Calculated properties

Calculations on the (110) surface plane of Sc<sub>2</sub>FePt (space group P4/mmm, tetragonal) (9.0 Å thick) with mBEEF yield a work function of 3.59 eV.
With r2SCAN+D3(BJ)-ATM, we obtain for Sr<sub>2</sub>MgZn (space group Fm-3m, cubic) a theoretical bandgap energy of 0.00 eV.